DFT results

DFT (r2SCAN) gives a Ta substitutional on Sc in zircon-type ScVO4 in I41/amd, #141 (1/6 substitution) a total magnetization of the cell of 1.926 Bohr magnetons and a maximum local spin moment of 0.609 Bohr magnetons. DFT (r2SCAN) predicts that a Ru substitutional on Al (4-fold site) in brownmillerite Ca2Al2O5 (1/8 substitution) has a total magnetization of the cell of 3 Bohr magnetons. DFT (PBEsol) gives a Si substitutional on Sb (site 1 of 4) in Al7P2AsSb4 in R3m, #160 (1/16 substitution) (remark: doubtful) a total magnetization of the cell of 0.445 Bohr magnetons and a maximum local spin moment of 0.033 Bohr magnetons. r2SCAN+D3(BJ)-ATM predicts that a Cl substitutional on O (site 1 of 4) in α-Cu2As2O7 (1/28 substitution) (remark: not the ground state) has a total magnetization of the cell of 7 Bohr magnetons and a maximum local spin moment of 0.662 Bohr magnetons. DFT (r2SCAN) predicts that a Sb substitutional on Ge in L12 Fe3Ge (1/8 substitution) (remark: doubtful) has a total magnetization of the cell of 62.97 Bohr magnetons. r2SCAN+rVV10 predicts that a F substitutional on S in a sheet of ordered InTe0.5S0.5 (1/9 substitution) (remark: doubtful) has a total magnetization of the cell of 0.500 Bohr magnetons and a maximum local spin moment of 0.024 Bohr magnetons. DFT (PBEsol) predicts that Si substituting for Al (site 2 of 2) in Al4TiGeO10 in Amm2 (25% Si) (remark: doubtful) has a total magnetization of the cell of 0.144 Bohr magnetons and a maximum local spin moment of 0.149 Bohr magnetons. DFT (r2SCAN) predicts that the neutral Mn vacancy (8-fold site) in MnFeSi in P3m1, #156 (cell size N_atoms = 36) (remark: not the ground state; doubtful: the moment doesn't fit the electron count, so bands are partly filled on this k-mesh) has a total magnetization of the cell of 11.16 Bohr magnetons and a maximum local spin moment of 3.042 Bohr magnetons. r2SCAN+rVV10 gives Cl substituting for Br (5-fold site) in Na2FeBr4 in Cmmm (25% Cl) a total magnetization of the cell of 4 Bohr magnetons and a maximum local spin moment of 3.622 Bohr magnetons. r2SCAN+D3(BJ) predicts that the neutral Hg vacancy in CdHg2S3 in I-4m2, #119 (cell size N_atoms = 30) (remark: doubtful: the moment doesn't fit the electron count, so bands are partly filled on this k-mesh) has a total magnetization of the cell of 0.862 Bohr magnetons and a maximum local spin moment of 0.076 Bohr magnetons. hybrid DFT (HSE06) predicts that a neutral As vacancy (4-fold site) in Al3B3P4As2 in P3m1 (48-atom cell) has a total magnetization of the cell of 1 Bohr magnetons and a maximum local spin moment of 0.338 Bohr magnetons. HISS gives the neutral Fe vacancy in α-FeSO4 (cell size N_atoms = 36) a total magnetization of the cell of 22 Bohr magnetons and a maximum local spin moment of 4.302 Bohr magnetons.